Calculated properties

| compound | system | theory | remark | result |
|---|---|---|---|---|
| H at an interstitial site near the interface between the WSe$_2$ monolayer and its amorphous HfO$_2$ overlayer | 0.3 Å into the monolayer WSe2 from interface 1, bonded to 1 O at charge +1, bonded to 1 Hf at charge -1 | r2SCAN+rVV10 | one site in one model; the same calculation in HSE06 missed its lab check | transition level above valence band of monolayer WSe2 (+1/-1) 1.32 eV |
| Se vacancy with added O near the interface of amorphous Al$_2$O$_3$ on monolayer WSe$_2$ | 1.6 Å into the monolayer WSe2 from interface 1 | HSE06+D3(BJ) | one site in one model; one charge is only metastable; includes a wider rearrangement of the stack; an unsure charge correction; this method missed its lab check | transition level above valence band of monolayer WSe2 (-2/-3) 1.85 eV |